Computed values

Compound; Space group; Method; Main component Vzz of the EFG tensor at La [×10²¹ V/m²]; Asymmetry parameter η of the La EFG tensor; La quadrupolar coupling constant CQ (absolute value) [MHz]; max. NQR freq. (La) [MHz]; Main component Vzz of the EFG tensor at Ag [×10²¹ V/m²]; Asymmetry parameter η of the Ag EFG tensor
Ag2La2Sn; Immm; r²SCAN; -4.77; 0.11; 23.8; 5.09; 8.21; 0.34